Cl at the Σ9 (111)/(-1-15)[1-10] asymmetric tilt grain boundary in fcc Cu, substituting for Cu 1.6 Å from the boundary plane, one solute atom per 1.00 nm²
functional: r²SCAN
remark: this method missed its lab check
segregation energy from a substitutional site in bulk Cu (negative if bound): -0.75 eV